Calculated properties

compound & symmetry & case & functional & remark & result \\
\hline
NiFe2Mn & R-3m, No. 166 & - & rev-vdW-DF2 & doubtful: it includes the strain energy of another functional's geometry & formation energy from the elements 0.21 eV atom⁻¹ \\
Si2Al3 & R-3m, No. 166 & in the unit cell of Ga2Al3 & DFT-r2SCAN & - & calculated band gap 0.00 eV \\
HgAg2LaSi & I4mm, No. 107 & - & r2SCAN+SOC & - & density of states N(E) averaged over approximately E_F ± 0.2 eV 0.402 states/eV per atom \\
InAg2Au & P4/mmm, No. 123 & - & MS0 & - & formation energy from the elements -0.14 eV atom⁻¹ \\
MoOBr2I2 & C2/m, No. 12 & biaxially strained by -0.75% in the (001) plane & r2SCAN+rVV10 & - & a 13.05 angstrom; b-axis lattice constant 3.718 angstrom; cell parameter along the c axis 9.122 angstrom; density ρ 5.298 g/cm^3; average nearest-neighbor distance ⟨d_NN⟩ 2.350 angstrom; minimum first-shell coordination distance d_min of I 2.716 angstrom \\
Al2GaInN4 & R3m, No. 160 & biaxially strained by -3.6% in the (0001) plane & DFT-r2SCAN & - & average volume per atom 11.2 Å³/atom \\
MgSrNF & R3m & - & MS0 & - & formation energy from the elements -1.71 eV atom⁻¹ \\
Ni4HgSb & C2/m & - & DFT-r2SCAN & - & density of states N(E) averaged over approximately E_F ± 0.2 eV 0.677 states/eV per atom \\
AlGaCdSTe3 & P1, No. 1 & - & PET-MAD-S 1.6+D3(BJ) (machine-learned potential) & - & compression modulus 35 GPa \\
Ba3CaTa2O9 & P-3m1 & +3% shear strain between [1-100] and [11-20] & DFT-r2SCAN & without LO-TO splitting & highest phonon wavenumber at q = 0 (without LO–TO splitting) 829 cm⁻¹ \\
Zn7Se4S2Te & Cm & - & optB88-vdW & - & calculated band gap 0.77 eV \\
InPd5 & R32, No. 155 & in the unit cell of Ag5In & PBEsol+DMFT & - & calculated band gap 0.00 eV \\